Simulation summary

- Ba2Mn2OSb2 (space group P6_3/mmc): r²SCAN+rVV10 formation energy per atom -1.4 eV per atom